A neutral Ga vacancy defect (VGa) (site 4 of 5) in Ga5Al2As6Sb [R3m, rhombohedral] (42-atom simulation cell) was studied in HISS (remark: doubtful), where its total magnetization of the cell equals 1 μ_B.
Within RS-DDH, a N-for-O substitution (NO) (site 1 of 2) in NaBaBO3 [C2/m, monoclinic] (1 in every 24 substituted) is found to have a total magnetization of the cell of 1 μ_B and a maximum local spin moment of 0.568 μ_B.
Within LDA, a Bi-for-Mn substitution (BiMn) in TlCuMnSe2 [I-4m2, tetragonal] (1 in every 5 substituted) (remark: not the ground state) is found to have a total magnetization of the cell of 19 μ_B and a maximum local spin moment of 4.142 μ_B.
A P-for-Se substitution (PSe) (5-fold site) in CaY2Se4 [P2/m, monoclinic] (1 in every 16 substituted) was studied in LDA (remark: doubtful: the moment doesn't fit the electron count, so bands are partly filled on this k-mesh), where its total magnetization of the cell equals 0.746 μ_B and its maximum local spin moment equals 0.151 μ_B.
A neutral Ga vacancy defect (VGa) (site 2 of 3) in Ga2AlP3 [P-4m2, tetragonal] (48-atom simulation cell) was studied in SCAN+rVV10 (remark: doubtful: the moment doesn't fit the electron count, so bands are partly filled on this k-mesh), where its total magnetization of the cell equals 1.592 μ_B and its maximum local spin moment equals 0.172 μ_B.
A Bi-for-S substitution (BiS) in KMgCuS2 [P-1, triclinic] (1 in every 12 substituted) was studied in TASK, where its total magnetization of the cell equals 1 μ_B and its maximum local spin moment equals 0.297 μ_B.
A neutral P antisite on the Pd site (PPd) in Rb2PdP2 [Cmcm, orthorhombic] (30-atom simulation cell) was studied in SCAN+rVV10, where its total magnetization of the cell equals 0.999 μ_B and its maximum local spin moment equals 0.173 μ_B.
A neutral Br vacancy defect (VBr) in CsNiBr3 [P6_3/mmc, hexagonal] (30-atom simulation cell) was studied in r2SCAN, where its total magnetization of the cell equals 11 μ_B and its maximum local spin moment equals 1.551 μ_B.
A neutral Cu antisite on the Mn site (CuMn) in stannite-type CuMn2InSe4 [I-42m, tetragonal] (32-atom simulation cell) was studied in r2SCAN, where its total magnetization of the cell equals 4 μ_B and its maximum local spin moment equals 4.375 μ_B.
Within r2SCAN+D3(BJ)-ATM, a Ti-for-Cu substitution (TiCu) in orthorhombic Cu2ZnGeS4 (1 in every 8 substituted) (remark: doubtful: the cells may differ in a second way, such as a distortion that only some of them made, so their differences needn't come from the stated change) is found to have a total magnetization of the cell of 1 μ_B and a maximum local spin moment of 0.699 μ_B.
Within PBEsol, a Mn-for-Fe substitution (MnFe) in LiFeAl2O6 [C2/m, monoclinic] (1 in every 5 substituted) (remark: not the ground state) is found to have a total magnetization of the cell of 14 μ_B and a maximum local spin moment of 2.316 μ_B.
A neutral Ca vacancy in K3CaHP2O8 [C2/m] (60-atom cell) was studied in r2SCAN, where its total magnetization of the cell equals 2 μ_B and its maximum local spin moment equals 0.204 μ_B.
A H-for-O substitution (H_O) (next to 1 V) in cubic ZrV2O7 [Pa-3, cubic] (1 in every 28 substituted) was studied in r2SCAN, where its total magnetization of the cell equals 1 μ_B and its maximum local spin moment equals 0.598 μ_B.
Neutral F at an interstitial site (F_i) in KCrC4H4O10 [C2/m, monoclinic] (40-atom simulation cell) was studied in r2SCAN+rVV10, where its total magnetization of the cell equals 5 μ_B and its maximum local spin moment equals 2.546 μ_B.
Within r2SCAN, Cu substituting for Mg in karrooite (MgTi2O5) [Cmcm] (1 in 6) is found to have a total magnetization of the cell of 1 μ_B and a maximum local spin moment of 0.695 μ_B.
A H-for-O substitution (HO) (next to 1 Cu and 2 Mo) in CuMoO4-III (doped with 12.5% hydrogen) was studied in r2SCAN0 (remark: not the ground state), where its total magnetization of the cell equals 1 μ_B and its maximum local spin moment equals 0.815 μ_B.
A P-for-O substitution (PO) (5-fold site) in perovskite LaScO3 (doped with 4.17% phosphorus) was studied in r2SCAN, where its total magnetization of the cell equals 1 μ_B and its maximum local spin moment equals 0.449 μ_B.
Within LDA, Ge substituting for Al in YMnAlS4 [Imma] (1 in 4) (remark: not the ground state) is found to have a total magnetization of the cell of 18.97 μ_B and a maximum local spin moment of 4.116 μ_B.
Within r2SCAN+rVV10, a Cr-for-Ta substitution (CrTa) in baddeleyite-type TaNO (1 in every 8 substituted) is found to have a total magnetization of the cell of 1 μ_B and a maximum local spin moment of 1.260 μ_B.
A neutral K vacancy defect (VK) in K2CrOF5 [C2/c, monoclinic] (36-atom simulation cell) was studied in r2SCAN, where its total magnetization of the cell equals 3 μ_B and its maximum local spin moment equals 0.781 μ_B.
Within LDA, a Sb-for-S substitution (SbS) in galena (PbS) (doped with 6.25% antimony) (remark: doubtful) is found to have a total magnetization of the cell of 0.000 μ_B and a maximum local spin moment of 0.000 μ_B.
Within HSE06, a Nb-for-vanadium substitution (Nb_V) (site 2 of 3) in Ba5V5O14 [P-3m1, trigonal] (1 in every 5 substituted) is found to have a total magnetization of the cell of 5 μ_B and a maximum local spin moment of 2.258 μ_B.
A Te-for-I substitution (TeI) (site 2 of 8) in 8H-CdI2 [P3m1, trigonal] (1 in every 24 substituted) was studied in r2SCAN+D3(BJ), where its total magnetization of the cell equals 1 μ_B and its maximum local spin moment equals 0.488 μ_B.
Within vdW-DF-cx, a P-for-Se substitution (PSe) (site 2 of 2) in Sn4PtS8Se2 [Cm, monoclinic] (1 in every 4 substituted) is found to have a total magnetization of the cell of 0.998 μ_B and a maximum local spin moment of 0.218 μ_B.